First-principles data

Compound & Space group & System & Method & Mean outward shift of the defect site's first shell of neighbours [Å] & Largest shift of a host atom [Å] \\
\hline
lead zirconate titanate 50/50 (Pb₂ZrTiO₆) & Amm2 & neutral missing oxygen atom (VO) (next to 2 Zr), 30-atom cell & GGA-PBEsol & 0.037 & 0.154 \\
LuGaAl2O6 & R3 & neutral Al vacancy (site 2 of 2), 40-atom cell & r²SCAN & 0.258 & 0.296 \\
LiAsSe₂ & C2/m & neutral selenium antisite on the arsenic site (SeAs), 32-atom cell & r²SCAN & 0.062 & 0.166 \\
SnTe2 & I41/amd & neutral Sn-on-Te antisite, 24-atom cell & GGA-PBEsol & 0.065 & 0.346 \\
intermetallic NiCu & P4/nmm & neutral copper antisite on the nickel site (CuNi), 32-atom cell & GGA-PBEsol & 0.012 & 0.017 \\
nisbite (nickel diantimonide) & - & neutral missing nickel atom (VNi), 24-atom cell & r²SCAN & -0.020 & 0.058 \\
intermetallic AgCuAl₂ & P2/m & neutral missing silver atom (VAg), 32-atom cell & GGA-PBE & -0.052 & 0.092 \\
SnGeSTe & R3m & neutral germanium antisite on the tin site (GeSn), 28-atom cell & r²SCAN+rVV10 & -0.163 & 0.170 \\
GeSb2S4 & R3m & neutral S vacancy (site 1 of 4), 28-atom cell & rev-vdW-DF2 & 0.101 & 0.878 \\
1T-nickel ditelluride & - & neutral nickel antisite on the tellurium site (NiTe), 27-atom cell & rev-vdW-DF2 & -0.145 & 0.373 \\
InGaAsSb & P3m1 & neutral missing gallium atom (VGa) (next to 4 As), 32-atom cell & GGA-PBE & -0.112 & 0.510 \\
spinel zinc gallium oxide & Fd3̄m & neutral missing gallium atom (VGa), 28-atom cell & GGA-PBE & 0.184 & 0.202 \\
TaMoSSe₃ & P3m1 & neutral sulfur antisite on the selenium site (SSe) (site 1 of 3), 24-atom cell & PBE+D3(BJ) & -0.029 & 0.029 \\
Zn4SSeTe2 & P3m1 & neutral Te vacancy (site 1 of 2), 32-atom cell & GGA-PBE & -0.106 & 1.123 \\
BiSb₃SeTe₅ & Cm & neutral antimony antisite on the tellurium site (SbTe) (site 2 of 5), 30-atom cell & PBE+D3(BJ) & -0.096 & 0.098 \\
pyrite-type platinum diantimonide & - & neutral missing antimony atom (VSb), 24-atom cell & r²SCAN & -0.022 & 0.279 \\